Calculated properties

CdTe (F-43m) with Na on 6.25% of the Cd sites (9.0×10²⁰ cm⁻³), periodic array of neutral dopants, at the undoped r2SCAN+rVV10 lattice, site symmetry -43m / r2SCAN (remark: not checked against measurements) / avg. NN bond length at the Na atom: 2.927 angstrom / distance of Na from the ideal lattice position: 0.00 angstrom / mean NN distance d_NN of the replaced atom (undoped host): 2.822 angstrom